Simulation summary

- Al [Fm-3m], Bi on Al's site at the intrinsic stacking fault on (111): r2SCAN (VASP) Bader charge of Bi (on the site nearest the fault plane) -1.1 e, shortest Bi-Al distance (on the site nearest the fault plane) 2.938 Å, displacement of Bi off its site (on the site nearest the fault plane) 0.02 Å, Bader charge of Bi (far from the fault) -1.1 e, shortest Bi-Al distance (far from the fault) 2.937 Å, displacement of Bi off its site (far from the fault) 0.00 Å
- aqueous-phase scission of the gallium–arsenic bond in GaCl2(H2O)-AsH2 (a molecular model for GaAs) by HBr, via initial addition of the incoming ligand to the metal, 1 M etchant as a preformed complex, 3 added explicit waters: ωB97M-V/SMD//B3LYP-D4 (remark: this method missed its lab check; the metal has fewer neighbors than in many solids, so may react far more easily than its film; the metal may hold too few waters; ωB97M-V's barriers on metals are below measured ones) Gibbs energy barrier at 25 °C (largest rise from the reactants or any minimum reached first) 47.2 kJ/mol, log10 of the Eyring rate per bond in s⁻¹ (25 °C, 1 mol/L of preassociated etchant) 4.5
- TiF4 on bare alpha-Al2O3(0001), associative (non-dissociative) adsorption at 0.73 nm⁻²: ωB97M-V//r2SCAN+rVV10 (remark: not checked against measurements; partly dissociated, with a bond stretched by over 18%) adsorption energy (negative if bound) -4.33 eV
- Mo at the (21-31) twin boundary in hcp Ru, one solute atom per 0.93 nm²: DFT-PBEsol (remark: only its sign in r2SCAN was checked against measurements) Rice-Wang change in the work of separation per solute atom (negative if embrittling) (solute left where the cleavage finds it) 0.13 eV